Computed values

At the r2SCAN level, MgCrF5 [C2/c] (remark: doubtful) shows a m_e* of 2.29 mₑ.